Calculated properties

| compound | case | functional | remark | result |
|---|---|---|---|---|
| free pair of neutral magnesium and potassium atoms | lowest-energy state found, with respect to the isolated atoms | scalar-relativistic PBE0 | not checked against measurements | interaction potential at an internuclear distance of 1.5 Å 13.11 eV; interaction potential at an internuclear distance of 1.6 Å 9.773 eV; interaction potential at an internuclear distance of 1.8 Å 5.843 eV; interaction potential at an internuclear distance of 2 Å 3.750 eV; interaction potential at an internuclear distance of 2.2 Å 2.485 eV; interaction potential at an internuclear distance of 2.4 Å 1.651 eV |
| an isolated pair of neutral Be and Sc atoms | lowest electronic state found, relative to the separate atoms | scalar-relativistic MP2 | not checked against measurements | interaction potential at an internuclear distance of 1.4 Å 5.996 eV; interaction potential at an internuclear distance of 1.5 Å 4.696 eV; interaction potential at an internuclear distance of 1.6 Å 3.635 eV; interaction potential at an internuclear distance of 2 Å 1.267 eV |
| free pair of neutral yttrium and lead atoms | lowest-energy state found, with respect to the isolated atoms | scalar-relativistic ωB97M-V | not checked against measurements; lacks spin-orbit coupling, which matters here | interaction potential at an internuclear distance of 1.8 Å 12.51 eV; interaction potential at an internuclear distance of 2 Å 5.047 eV; interaction potential at an internuclear distance of 2.2 Å 1.515 eV; interaction potential at an internuclear distance of 2.4 Å -0.193 eV; interaction potential at an internuclear distance of 2.6 Å -1.173 eV |
| an isolated pair of neutral Ca atoms | lowest electronic state found, relative to the separate atoms | scalar-relativistic r2SCAN | not checked against measurements | interaction potential at an internuclear distance of 1.8 Å 6.209 eV; interaction potential at an internuclear distance of 2 Å 3.454 eV; interaction potential at an internuclear distance of 2.2 Å 2.091 eV; interaction potential at an internuclear distance of 2.4 Å 1.341 eV; interaction potential at an internuclear distance of 2.6 Å 0.909 eV; interaction potential at an internuclear distance of 2.8 Å 0.555 eV |